Computed values

polar orthorhombic (Pca21) Hf0.5Zr0.5O2 with Al on 3.12% of the cation sites and Ta on 3.12% of the cation sites, stress-free, one quasi-random Hf15Zr15AlTaO64 cell, uniform polarization reversal with the polar and spacer layers swapping roles | r2SCAN (remark: not checked against measurements) | energy of the reversed state relative to the start, with the dopants left in place -1.7 meV per formula unit | spontaneous polarization (half the charge switched along c) 48.9 μC/cm²
IrHCl2(ads) → IrCl2(ads) + H(ads) on the Ir(111) surface | harmonic transition-state theory on r2SCAN+rVV10//rev-vdW-DF2 (remark: the same calculation in rev-vdW-DF2 missed its lab check on barriers; a bond is so stretched that an adsorbate may be little more than its pieces) | log10 of the backward rate constant in s⁻¹ (300 °C, per site at unit coverages) 10.3
a-HfO2 with an OH site density of 6.7 sites/nm², reaction [C4H9S]* + HfCp2Cl2 → Cl* + [C4H9S]Hf(C5H5)2Cl (HfCp2Cl2 = dichlorobis(cyclopentadienyl)hafnium) at a full inhibitor layer of butanethiol (bound by BuSH + OH* → C4H9S* + H2O; 3.3 per nm²), 10 Pa gas pressure, 1.19 nm² cell | transition-state theory on HSE06-D3(BJ)//r2SCAN+rVV10 (remark: not checked against measurements; an unconfirmed saddle; one patch of a glass that a learned potential made; with estimated vibrations) | Arrhenius activation energy of the reaction from the adsorbed state (250 °C) 0.81 eV | log10 of the rate constant of the reaction from the adsorbed state in s⁻¹ (250 °C) 3.6 | log10 of the reverse rate constant in s⁻¹ (250 °C) 9.0 | log10 of the reaction probability per collision (250 °C) -6.9
clean (110) surface of RuAl, surface Ru atom (bonded to 6 Al and 4 Ru, and to O of the adsorbate; level with the adsorbate-free surface's top heavy atom; one of 4 alike) beside reacted O3 (split into 3 × O (on Al and Ru)), 1.00 nm⁻² coverage | RPBE ΔSCF on r2SCAN+rVV10 geometries (remark: its lab check passed, but had no case like this; other products may be lower) | core-level Ru 3d5/2 binding-energy shift (relative to the substrate's own line) 0.31 eV
strontium-doped HfO2, monoclinic P21/c polymorph, 3.12% cation-site substitution, 1.56% of O sites vacant as compensation, on a (111) polar-phase template at 0% epitaxial strain, in its own energetically favored orientation, one Hf31SrO63 quasirandom configuration | r2SCAN+rVV10 (remark: the monoclinic phase is strongly distorted) | effective coordination number of Sr 5.9 | mean bond length of Sr 2.410 Å | effective coordination number of Hf 6.1 | mean bond length of Hf 2.110 Å | effective coordination number of O 3.1 | mean bond length of O 2.115 Å
Fe(PH3)(CO)4 crystal, molecular crystal, space group Cc, 2 formula units per primitive cell | rev-vdW-DF2 (remark: this method missed its lab check on differences between like compounds) | change in zero-point energy on sublimation -4.3 kJ/mol
InGaZnO4 in the amorphous phase, In atom (bonded to 5 O; 3.99 Å from the defect) at interstitial H (charge -1; as a hydroxyl; nearest metals Zn at 2.4 Å, Zn at 2.5 Å, Zn at 2.6 Å, In at 2.6 Å and Ga at 2.8 Å) | HSE06 on r2SCAN geometries (remark: such values missed their lab check, which had only other elements; a learned potential made the glass; it may ionize in a larger cell; metals trap two of the electrons, and in HSE06 such forms are almost never as stable as charge +1) | quadrupole coupling C_Q of ¹¹⁵In 115 MHz
one lead atom on a suspended hexagonal BN single layer containing a double vacancy | rev-vdW-DF2 on r2SCAN+rVV10 geometries (remark: the same calculation in r2SCAN+rVV10 missed its lab check) | binding energy (at its deepest site, against the free atom, positive if bound) 6.08 eV | energy relative to the free atom (at the transition state for passing through) -3.56 eV | energy relative to an adatom on the pristine sheet (at its deepest site) -5.59 eV | energy relative to an adatom on the pristine sheet (at the transition state for passing through) -3.07 eV
silanol-terminated SiO2 (α-cristobalite, (101) face) with 4.9 single ≡Si–OH sites per nm², C atom (in C4H13HfN2O; bonded to 3 H and N; C-N 1.45 Å) of the adsorbed product of the step O-Hf(C5H5)(NMe2)2* + H2O → O-Hf(NMe2)2(OH)* + CpH (earlier: HfCp(NMe2)3 binds at O-H and loses NMe2 as HNMe2), 0.61 nm⁻² coverage | r2SCAN on r2SCAN+rVV10 geometries (remark: the product may have lower forms) | Bader charge of C (ground state) 0.41 e | Bader charge of C (with the core hole, counting its charge) -0.75 e | adsorbate's gain of Bader electrons with the core hole (which overstates the charge transfer) 0.11
gaseous CoH(CO), name: carbonylhydridocobalt | ωB97M-V//ωB97X-D3(BJ) (remark: not checked against measurements; the double hybrid and the other functionals disagree; spin-contaminated) | adiabatic electron affinity 1.00 eV | anion vertical detachment energy 1.25 eV
Sc_Zr at the 180° domain wall on (010) in polar orthorhombic ZrO2 (space group Pca2_1), same tetragonal distortion in both domains, no polar-layer offset, q = -1, defect at nonpolar parent coordinates (0, 0, 0), 54 Å² of DW per defect, DW motion without O leaving its cation tetrahedron | LDA on r2SCAN+rVV10 geometries (remark: not checked against measurements) | barrier for the same area of wall without the defect 0.174 eV
ferroelectric o-phase (Pca21) Hf0.5Zr0.5O2 (001) layer between two grounded V-terminated VN (111) contacts, film thickness 8 cation planes, ordered cation arrangement, misfit strain taken up by rock-salt VN, sharp interfaces, no domain walls, P measured from cubic fluorite | r2SCAN+rVV10 (remark: not checked against measurements) | out-of-plane polarization in the film's middle as a share of the bulk's 108 %
NH3-covered Ru/Si-terminated RuSi(110) in the CsCl structure, supercell area of 0.97 nm² | RPBE//rev-vdW-DF2 (remark: not checked against measurements) | mean adsorption energy per adsorbate (negative if bound) (1.0 per nm²) -0.51 eV | mean adsorption energy per adsorbate (negative if bound) (2.1 per nm²) -0.42 eV | mean adsorption energy per adsorbate (negative if bound) (3.1 per nm²) -0.34 eV | mean adsorption energy per adsorbate (negative if bound) (4.1 per nm²) -0.28 eV | mean adsorption energy per adsorbate (negative if bound) (5.1 per nm²) -0.15 eV | mean adsorption energy per adsorbate (negative if bound) (6.2 per nm²) -0.05 eV
unimolecular decomposition of CF3CO(g) to CF2CO(g) and F(g), parent molecule: trifluoroacetyl radical | ωB97M-V//ωB97X-D3(BJ) (remark: not checked against measurements) | bond dissociation energy at 0 K 3.83 eV
gas-phase oxidative addition Ru(tmm)(CO)2 + SiH2Cl2 → Ru(SiH2Cl)(tmm)Cl(CO)2, tmm: trimethylenemethane | PBE0-D3(BJ)//ωB97X-D3(BJ) (remark: the same calculation in ωB97M-V missed its lab check on transition metals' reaction enthalpies) | reaction enthalpy at 298 K -32.7 kJ/mol
aqueous cleavage of the Si-O bond of Si(OH)3-OH by HF2⁻ with NH4⁺, with 3 extra water molecules treated explicitly, 1 mol L⁻¹ preassembled etchant, via an associative pathway | r2SCAN-D4/SMD//B3LYP-D4 (remark: this method missed its lab check) | Gibbs energy barrier at 25 °C (largest rise from the reactants or any minimum reached first) 40.8 kJ/mol | log10 of the Eyring rate per bond in s⁻¹ (25 °C, 1 mol/L of preassociated etchant) 5.7